First-principles data

Calculations on a He interstitial (He_{i}) in cubic Ir (No. 225) (energetically preferred site, He with 4 neighboring Ir) with r2SCAN yield a vibrational energy ħω of He in the fixed host (lowest of three modes) of 55 meV, a vibrational energy ħω of He in the fixed host (middle of three modes) of 69 meV and a vibrational energy ħω of He in the fixed host (highest of three modes) of 98 meV.
Calculations on He trapped at a vacancy of Sc in Al3Sc (Pm-3m) (He next to 12 Al) with r2SCAN yield a vibrational energy ħω of He in the fixed host (lowest of three modes) of 48 meV, a vibrational energy ħω of He in the fixed host (middle of three modes) of 48 meV and a vibrational energy ħω of He in the fixed host (highest of three modes) of 48 meV.